Simulation summary

At the r²SCAN ΔSCF on r²SCAN+rVV10 geometries level, a C atom (in CH3Si; bonded to 3 H and Si) of reacted SiMeCl3 (split into CH3Si (on Al and Ru) and 3 × Cl (on Al and Ru)) on bare RuAl(110) surface (θ = 1.00 nm⁻²) (remark: its lab check passed, but had no case like this; other products may be lower) shows a core-level C 1s binding energy (from the Fermi level, calibrated to one measured line) of 284.29 eV.

At the RPBE ΔSCF on r²SCAN+rVV10 geometries level, a C atom (in C6H18N3Ti; bonded to 3 H and N; C-N 1.44 Å) of the adsorbed product of the step Ti(NMe2)4 → Ti(NMe2)3* + NMe2* on adsorbate-free Ru(0001) (θ = 0.99 nm⁻²) (remark: its lab check passed, but had no case like this; the product may have lower forms; the hole is probably overscreened in this small cell) shows a core-level C 1s binding energy (from the Fermi level, calibrated to one measured line) of 285.51 eV.

According to HSE06 ΔSCF on r²SCAN+rVV10 geometries, a C atom (in C4F4; bonded to 2 C, and to Zr of the surface) of reacted hexafluorobutadiene (split into C4F4 (on O and Zr) and 2 × F (on Zr)) on clean monoclinic ZrO₂(-111) slab (θ = 0.75 nm⁻²) (remark: its lab check passed, but had no case like this; other products may be lower; less sure, as electrons probably drifted into a level that the hole pulls down) has a core-level C 1s binding energy (from the vacuum level of the adsorbate-free surface, calibrated to one measured line) of 289.41 eV.

According to HSE06 ΔSCF on r²SCAN+rVV10 geometries, a C atom (in C2H7AlN; bonded to 3 H and C) of the adsorbed product of the step N-AlEt2* + NH3 → N-AlEt(NH2)* + C2H6 (earlier: AlEt3 monomer binds at N-H and loses Et as C2H6) on β-Si3N4(0001) with 6.0 NH2 and 6.0 NH per nm² (coverage 0.67 per nm²) (remark: its lab check passed, but had no case like this; the product may have lower forms) has a core-level C 1s binding energy (from the vacuum level of the adsorbate-free surface, calibrated to one measured line) of 289.02 eV.